Calculated properties

| formula | space group | system | functional | remark | result |
|---|---|---|---|---|---|
| alpha-alumina | R3̄c, rhombohedral | substitutional La on the Al site (LaAl) | r2SCAN | - | Bader charge of the La atom (defect charge 0) 2.05 e |
| bare hexagonal La2O3(0001) | - | top La atom (originally bonded to 6 O) carrying 3 Cl and 1 PEt3 (the surface has 3 H on its O atoms), 1.20 nm² cell | r2SCAN+rVV10 | a state may be metastable | Bader charge of the La atom 2.10 e; total Bader charge of the ligands -2.31 e; outward displacement of the La atom 0.75 Å; length of the La atom's shortest bond to the surface 2.28 Å; number of the La atom's remaining bonds to the surface 3 |